First-principles data

Compound  Symmetry  Method  Lowest optical phonon frequency at Γ (imaginary shown as negative) [cm⁻¹]
Pd2Au4In3  C2/c  DFT-PBEsol  28.87
Ti3VFe4  P4/mmm  DFT-PBEsol  94.15
CaAuZn2  Cmcm, no. 63  PET-MAD-S 1.6 (machine-learned potential)  54.21
Hg2Zn2S3Se  Cm  DFT-PBEsol  23.66
Ga4AlP3Sb2  Cm, no. 8  PET-OMat-S (machine-learned potential)  53.78
CaMgIn  Pnma, no. 62  DFT-PBEsol  42.08
Sr2CaAg3  P-3m1, no. 164  PET-OMAD-S (machine-learned potential)  37.30
Co2PtSi2  P4/mbm, no. 127  MACE-MPA-0 (machine-learned potential)  49.60
Fe3Co  P4/nmm, no. 129  SevenNet-l3i5 (machine-learned potential)  100.2
HfPd2Au6  C2/m, no. 12  MACE-MPA-0 (machine-learned potential)  62.40
AgCu4Zn5  P4/mmm  DFT-PBEsol  61.93
BaIr2Sn2  P4/nmm  DFT-PBEsol  46.18
CdHg3S2Te2  R3m  Stillinger-Weber (force field)  32.26
Pt5PdGe2Si  Amm2, no. 38  DFT-PBEsol  52.73
Ca2AgIn  Fm-3m, no. 225  DFT-r2SCAN  52.88
YAuCuIn  F-43m, no. 216  PET-MAD-S 1.6 (machine-learned potential)  82.18